Computed values

- zirconium(IV) nitride (Zr$_3$N$_4$) (R-3m): hybrid DFT (HSE06) ΔE$_f$ -1.64 eV/atom
- Bi2 Ca1 F8(100) slab (I4/mmm), 8.4 Å film: hybrid DFT (HSE06) calculated E$_g$ (direct) 5.921 eV
- Rb2VAs2 (Ibam), Ta substituting for V, 1 in 6: HISS (remark: doubtful: the cells may be in different spin or electronic states, so their differences needn't come from the stated change) calculated maximum bandgap in the neighbourhood of the Fermi energy 0.336 eV, calculated E$_{gap}$ (HOMO-LUMO) 0.336 eV, largest local magnetic moment (spin contribution) 1.836 μ_B
- Al2 Cu1 Yb1 (C2/m), Zr$_{\mathrm{Yb}}$ defect (20-fold site), 1 in 9: hybrid DFT (HSE06) near-Fermi-level density of states (DOS, window half-width ≈ 0.4 eV) 0.381 states/eV per atom